crystal, symmetry, system, theory, remark, E_vac − E_VBM [eV], experimental value
ordered In0.5Ga0.5S0.5Se0.5, "P3m1, No. 156", "2D slab, 1-layer-thick film", r²SCAN+D3(BJ), doubtful, 6.13, -
(11-20) caesium bromide surface, "P6_3/mmc, No. 194", t_film = 12.4 Å, HSE06, -, 5.81, CsBr (Pm-3m): ionisation energy 7.29 eV (photoelectric threshold)
Cd3ZnS2Te2, P3m1, "(11-20) surface, 10.7 Å film", LDA, -, 5.62, -
(010) ScSeS surface, "P-1, No. 2", t_film = 9.6 Å, PBEsol, -, 5.63, -
(100) ordered Cd0.2Zn0.8O surface, "I-4, No. 82", t_film = 3.7 Å, optPBE-vdW, -, 6.35, -
(010) ordered Ga0.2Al0.8P0.8As0.2 surface, "Cm, No. 8", t_film = 7.8 Å, LAK, -, 6.00, -
MoSeTe, "P6_3mc, No. 186", "2D slab, thickness of 2 layers", LDA, doubtful, 4.42, -
(110) ordered Mg0.5Cd0.5Te surface, "Pmc2_1, No. 26", t_film = 15.8 Å, BLYP+D3(BJ), -, 5.26, -